Simulation summary

| formula | system | method | remark | result |
|---|---|---|---|---|
| O solute diffusion in the bcc Ta lattice | - | RPBE | the same calculation in r2SCAN missed its lab check | interstitial O migration barrier 0.89 eV |
| O diffusion along the coincidence interface of Cu(111) with Al-terminated wurtzite AlN(0001) | matched at 13:9 surface cells, rotated by 13.9°, AlN strained by -2.2% and -2.2% | PBEsol | the same calculation in r2SCAN missed its lab check; an idealized interface | Em(O_i) along [-101] 0.69 eV; Em(O_i) along [1-21] 0.69 eV |
| O transport along the coincidence interface of Cu(111) with α-Al2O3(0001), Al-terminated | matched at 13:4 surface cells, rotated by 13.9°, Al2O3 strained by -4.2% and -4.2% | r2SCAN | this method missed its lab check; an idealized interface; the cell's two interfaces act on each other across the thin layer | Em(O_i) along [-101] 2.02 eV; Em(O_i) along [1-21] 2.02 eV |